First-principles data

When monoclinic K2ThMo3O12 (C2/c, No. 15) is calculated with DFT (r2SCAN), the nearest neighbours (Mo–O) is 1.72 Å, the nearest neighbours (Th–O) is 2.33 Å and the nearest neighbours (K–O) is 2.70 Å.
When monoclinic CaAgNiF6 (C2/c, No. 15) is calculated with r2SCAN+U, the nearest neighbours (Ni–F) is 1.95 Å, the nearest neighbours (Ag–F) is 2.14 Å and the nearest neighbours (Ca–F) is 2.20 Å.
When tetragonal SrSnSe2 (P4/mmm, No. 123) is calculated with r2SCAN+rVV10, the nearest neighbours (Sn–Se) is 3.06 Å and the nearest neighbours (Sr–Se) is 3.06 Å.
We ran r2SCAN+U on trigonal CrW2O6 (P3, No. 143) and found that its nearest neighbours (W–O) is 1.90 Å and its nearest neighbours (Cr–O) is 1.95 Å.
We ran DFT (r2SCAN) on ScNbIr2Bi2 (Pmn21) and found that its nearest neighbours (Nb–Ir) is 2.56 Å, its nearest neighbours (Ir–Bi) is 2.72 Å and its nearest neighbours (Sc–Ir) is 2.79 Å.
When orthorhombic Fe2NiRh (Pmmm, No. 47) is calculated with DFT (r2SCAN), the nearest neighbours (Fe–Ni) is 2.51 Å and the nearest neighbours (Fe–Rh) is 2.58 Å.
We ran DFT (r2SCAN) on cubic SrCu4Ag (F-43m, No. 216) and found that its nearest neighbours (Cu–Cu) is 2.53 Å, its nearest neighbours (Cu–Ag) is 3.01 Å and its nearest neighbours (Sr–Cu) is 3.02 Å.
When orthorhombic ScZn2Ga (Cmcm, No. 63) is calculated with DFT (r2SCAN), the nearest neighbours (Zn–Zn) is 2.39 Å, the nearest neighbours (Zn–Ga) is 2.44 Å and the nearest neighbours (Sc–Ga) is 2.89 Å.
When tetragonal K2LaTa5O15 (P4/mbm, No. 127) is calculated with DFT (r2SCAN), the nearest neighbours (Ta–O) is 1.90 Å, the nearest neighbours (La–O) is 2.64 Å and the nearest neighbours (K–O) is 2.83 Å.
We ran r2SCAN+U on triclinic CrP2O7 (P-1, No. 2) and found that its nearest neighbours (P–O) is 1.48 Å, its nearest neighbours (O–O) is 1.49 Å and its nearest neighbours (Cr–O) is 1.91 Å.
When monoclinic Rb2HoBiS4 (P2/m, No. 10) is calculated with r2SCAN+rVV10, the nearest neighbours (Ho–S) is 2.75 Å, the nearest neighbours (Bi–S) is 2.83 Å and the nearest neighbours (Rb–S) is 3.26 Å.
When orthorhombic Ir2Zn3Al8 (Cmmm, No. 65) is calculated with DFT (r2SCAN), the nearest neighbours (Ir–Al) is 2.48 Å and the nearest neighbours (Zn–Al) is 2.58 Å.